DFT results

* CuNiO2 in R-3m: PBEsol+DMFT largest paramagnetic-state d-shell local moment at long times 1.401 μ_B, instantaneous d-shell moment (maximum over sites) 1.671 μ_B, effective mass enhancement 3.789
* TaCoNiGa in P-42m: PBEsol+DMFT largest paramagnetic-state d-shell local moment at long times 0.516 μ_B, instantaneous d-shell moment (maximum over sites) 1.475 μ_B, effective mass enhancement 1.550
* Sc2MnAgC in P4/mmm, +1.5% shear strain between [001] and [110]: PBEsol+DMFT largest paramagnetic-state d-shell local moment at long times 2.527 μ_B, instantaneous d-shell moment (maximum over sites) 2.959 μ_B
* Cu₃FeSc₄ in Pmmm: PBEsol+DMFT largest paramagnetic-state d-shell local moment at long times 0.259 μ_B, instantaneous d-shell moment (maximum over sites) 1.689 μ_B, effective mass enhancement 1.087